Computed values

Within PBEsol on r2SCAN+rVV10 geometries, a free film of θ (C2/m) Al2O3 (with water at a chemical potential of -1.0 eV from a free molecule's energy at 0 K, from bulk and surface energies alone) (remark: the same calculation in r2SCAN+rVV10 missed its lab check; rough under about 2 nm) is found to have a thickness below which it is more stable than the α (corundum, R-3c) phase (at that phase's density) of 0.62 nm.